Computed values

Crystal, Symmetry, Theory, Shear modulus G [GPa], Young's modulus [GPa]
AlTaO4, Pbcn, DFT-r2SCAN, 143, 363